[DFT-r2SCAN] ZrV₂Al₅ (No. 139): ε2^inter(3 eV) = 18, ε2^inter(5 eV) = 13
[DFT-r2SCAN] La₂NiAu₃Al₄ (No. 115): electronic density of states N(EF) with SO coupling = 0.56 per eV per atom
[r2SCAN+U] Li₃Ni₂CoO₆ (No. 12): volume per atom = 8.3 Å3/atom
[DFT-r2SCAN] Mg₂Ir₃Sn (No. 65): stiffness matrix element C44 = 120 GPa, stiffness matrix element C55 = 113 GPa, stiffness matrix element C66 = 75.9 GPa
[r2SCAN+rVV10] K₃Ta₂BS₁₁ (No. 9): calculated Eg = 2.11 eV
[DFT-r2SCAN] Ti4SnC2Sb (P-6m2): volume per atom = 14.9 Å3/atom
[DFT-HSE06] Ca6Pb2NCl (Fm-3m): calculated Eg = 0.49 eV
[DFT-r2SCAN] Ba₂Ni₂In₃ (No. 12): ħω_p (intraband, unscreened) = 3.10 eV, smallest eigenvalue of the unscreened plasma frequency tensor = 2.57 eV, energy of the lowest-lying plasmon = 10.18 eV, localized surface plasmon resonance quality factor −ε1/ε2 at 633 nm = 0.01, αs (opaque sample) = 45 %, visible light transmittance of a 10 nm film = 30 %